The reaction Ge-Ge + H2O → Ge-OH + H-Ge of one molecule with one Ge-Ge bond in amorphous GeSe (at one 2.5 Å bond picked as typical, with the attacked Ge bonded to 2 Se and 2 Ge, and the leaving Ge to 2 Se and 2 Ge at angles of 92°, 99° and 144° to the bond) was studied in r2SCAN+rVV10 (remark: this method missed its lab check on reaction energies; a learned potential made the glass), where its free energy of reaction (each gas at 1 bar, 25 °C) equals 1.10 eV, its free energy of reaction (each gas at 1 bar, 400 °C) equals 1.70 eV and its free energy of reaction (each gas at 1 bar, 900 °C) equals 2.44 eV.
Within r2SCAN molecular dynamics, the recoil ejection of HF from the surface of α-cristobalite SiO₂(101) with 4.9 nm⁻² of single (non-geminal) silanols and 3.7 nm⁻² of added HF (kick along the outward normal to the group HF as a whole, which has no covalent bonds to the surface and whose F lies 0.45 Å below the highest atom, 1.63 nm² cell at 0 K, one trajectory after a recoil of 1.359 eV, the departing fragment being the kicked atoms with any ligands that hung on them, less any that have broken away) (remark: may be off, as the trajectory didn't conserve energy well) is found to have a rise of the departing fragment (at 14.8 fs) of 0.53 Å, a rise of the departing fragment (at 28.3 fs) of 1.00 Å, a rise of the departing fragment (at 43.3 fs) of 1.51 Å, a rise of the departing fragment (at 59.8 fs) of 2.02 Å, a rise of the departing fragment (at 79.3 fs) of 2.54 Å and a rise of the departing fragment (at 101.8 fs) of 3.02 Å.
Within r2SCAN meta-GGA, a Ga atom (with a share of the trapped electrons; neighbours O at 1.92, 2.03, 2.10 and 2.14 Å; nearest metal Ga at 2.52 Å; 2.58 Å from the defect) at an O vacancy holding one H (charge -1; as H on metal; the missing O was bonded to 3 Ga; nearest metals Ga at 2.0 Å, Ga at 2.0 Å, Ga at 2.6 Å, Ga at 2.7 Å and Ga at 3.0 Å) in amorphous Ga₂O₃ (remark: not checked against measurements; a learned potential made the glass; metals trap two of the electrons; without the cell's charged background, about 0.2 eV higher per unit of positive charge; with the core hole its sign may differ) is found to have an initial-state Ga 1s binding-energy shift (relative to its element's mean in the defect-free film) of 0.17 eV and an initial-state Ga 1s binding-energy shift (relative to the same atom without the defect) of -0.03 eV.
Within HSE06-D3(BJ)//r2SCAN+rVV10, the reaction Pd(acac)* + Cl* + Hacac(g) → Pd(acac)2* + HCl(g) at a top Pd atom (originally bonded to 4 Cl) on α-PdCl₂, (110) surface (1.55 nm^2 surface supercell) (remark: not checked against measurements; a state may be metastable) is found to have a reaction energy of the ligand's uptake of 0.44 eV.